First-principles data

r²SCAN+rVV10 run on AgV2S4 (P3m1) finished: maximum local spin magnetic moment μ_spin within a sphere = 0.76 μ_B
r²SCAN run on Na6VH8 (Fm-3m) finished: maximum local spin magnetic moment μ_spin within a sphere = 1.84 μ_B
r²SCAN+rVV10 run on NaTl3Pa2Te6 (C2/m) finished: maximum local spin magnetic moment μ_spin within a sphere = 1.04 μ_B
r²SCAN run on ScFe3B4 (Cmcm) finished: maximum local spin magnetic moment μ_spin within a sphere = 1.34 μ_B, mean spin-splitting energy over the uppermost 1 eV of the occupied bands = 0.035 eV, avg. spin splitting (CBM to CBM + 1 eV) = 0.037 eV, maximum spin polarisation of the current = 13 %, relative energy of the lowest-lying non-altermagnetic spin structure (lowest altermagnet taken as zero) = 0.0 meV per magnetic atom
r²SCAN run on Mn2Rh9Pd (P4/mmm) finished: maximum local spin magnetic moment μ_spin within a sphere = 3.68 μ_B
r²SCAN+U run on AlCrW2O8 (P2/c) finished: maximum local spin magnetic moment μ_spin within a sphere = 2.44 μ_B, relative energy of the lowest-lying non-altermagnetic spin structure (lowest altermagnet taken as zero) = -12 meV per magnetic atom
r²SCAN+U run on Na2CuMgF6 (P21/c) finished: maximum local spin magnetic moment μ_spin within a sphere = 0.82 μ_B, mean spin-splitting energy over the uppermost 1 eV of the occupied bands = 0.002 eV, avg. spin splitting (CBM to CBM + 1 eV) = 0.00 eV, relative energy of the lowest-lying non-altermagnetic spin structure (lowest altermagnet taken as zero) = 0.0 meV per magnetic atom
r²SCAN+U+rVV10 run on Fe2RhCl8 (Cm) finished: maximum local spin magnetic moment μ_spin within a sphere = 3.84 μ_B
r²SCAN run on RuOF3 (P2_12_12_1) finished: maximum local spin magnetic moment μ_spin within a sphere = 1.07 μ_B, mean spin-splitting energy over the uppermost 1 eV of the occupied bands = 0.014 eV, avg. spin splitting (CBM to CBM + 1 eV) = 0.010 eV, relative energy of the lowest-lying non-altermagnetic spin structure (lowest altermagnet taken as zero) = 3.7 meV per magnetic atom
r²SCAN+U+rVV10 run on Tl2CoBr4 (P2_1/m) finished: maximum local spin magnetic moment μ_spin within a sphere = 2.58 μ_B
r²SCAN+U run on CaNi(AsO4)(OH) (P212121) finished: maximum local spin magnetic moment μ_spin within a sphere = 1.68 μ_B, mean spin-splitting energy over the uppermost 1 eV of the occupied bands = 0.004 eV, avg. spin splitting (CBM to CBM + 1 eV) = 0.012 eV, relative energy of the lowest-lying non-altermagnetic spin structure (lowest altermagnet taken as zero) = 2.0 meV per magnetic atom
r²SCAN run on FeAl5 (Pmma) finished: maximum local spin magnetic moment μ_spin within a sphere = 1.01 μ_B
r²SCAN run on Ti6Al2Ge (P-62m) finished: maximum local spin magnetic moment μ_spin within a sphere = 0.69 μ_B
r²SCAN+U run on Sr2YMnO5 (Cmc2_1) finished: maximum local spin magnetic moment μ_spin within a sphere = 3.26 μ_B, relative energy of the lowest-lying non-altermagnetic spin structure (lowest altermagnet taken as zero) = -24 meV per magnetic atom
r²SCAN+U run on AcCrSbO6 (Cc) finished: maximum local spin magnetic moment μ_spin within a sphere = 1.69 μ_B, relative energy of the lowest-lying non-altermagnetic spin structure (lowest altermagnet taken as zero) = -2.6 meV per magnetic atom
r²SCAN+U+rVV10 run on Fe3Cl8 (C2/m) finished: maximum local spin magnetic moment μ_spin within a sphere = 3.84 μ_B
r²SCAN run on Ti6CuAl5 (Cmmm) finished: maximum local spin magnetic moment μ_spin within a sphere = 0.81 μ_B, relative energy of the lowest-lying non-altermagnetic spin structure (lowest altermagnet taken as zero) = -13 meV per magnetic atom
r²SCAN run on Zr3Co2Al5 (P4/mbm) finished: maximum local spin magnetic moment μ_spin within a sphere = 0.25 μ_B, mean spin-splitting energy over the uppermost 1 eV of the occupied bands = 0.023 eV, avg. spin splitting (CBM to CBM + 1 eV) = 0.022 eV
r²SCAN run on Ba2Gd2Si4O13 (C2/c) finished: maximum local spin magnetic moment μ_spin within a sphere = 6.86 μ_B, relative energy of the lowest-lying non-altermagnetic spin structure (lowest altermagnet taken as zero) = -0.7 meV per magnetic atom
r²SCAN+U+rVV10 run on Rb2CuICl3 (Aea2) finished: maximum local spin magnetic moment μ_spin within a sphere = 0.53 μ_B, relative energy of the lowest-lying non-altermagnetic spin structure (lowest altermagnet taken as zero) = -12 meV per magnetic atom
r²SCAN+U run on Sr2MnSi2O7 melilite finished: maximum local spin magnetic moment μ_spin within a sphere = 4.05 μ_B, mean spin-splitting energy over the uppermost 1 eV of the occupied bands = 0.000 eV, avg. spin splitting (CBM to CBM + 1 eV) = 0.00 eV
r²SCAN run on La2MnNi3Sb4 (P-4m2) finished: maximum local spin magnetic moment μ_spin within a sphere = 3.83 μ_B
r²SCAN run on Ti4Pd2In5 (P2/m) finished: maximum local spin magnetic moment μ_spin within a sphere = 0.68 μ_B
r²SCAN run on Y3FeAg (P2_1/m) finished: maximum local spin magnetic moment μ_spin within a sphere = 2.54 μ_B
r²SCAN+U run on Bi2CuTiO6 (P2_1/c) finished: maximum local spin magnetic moment μ_spin within a sphere = 0.70 μ_B, relative energy of the lowest-lying non-altermagnetic spin structure (lowest altermagnet taken as zero) = -5.2 meV per magnetic atom
r²SCAN run on LaFe6Si6 (P6/mmm) finished: maximum local spin magnetic moment μ_spin within a sphere = 2.39 μ_B, relative energy of the lowest-lying non-altermagnetic spin structure (lowest altermagnet taken as zero) = -290 meV per magnetic atom
r²SCAN run on Zr6Fe2Au (Immm) finished: maximum local spin magnetic moment μ_spin within a sphere = 1.77 μ_B
r²SCAN run on LaCo3Cu2 (P6/mmm) finished: maximum local spin magnetic moment μ_spin within a sphere = 1.72 μ_B
r²SCAN run on NbMn4Rh (F-43m) finished: maximum local spin magnetic moment μ_spin within a sphere = 3.06 μ_B
r²SCAN run on Ba3Cu2Fe2O5Se2 (I4/mmm) finished: maximum local spin magnetic moment μ_spin within a sphere = 3.59 μ_B
r²SCAN+rVV10 run on AgS2O6F2 (P-1) finished: maximum local spin magnetic moment μ_spin within a sphere = 0.51 μ_B
r²SCAN+U+rVV10 run on CsKCo2Br8 (P-1) finished: maximum local spin magnetic moment μ_spin within a sphere = 2.79 μ_B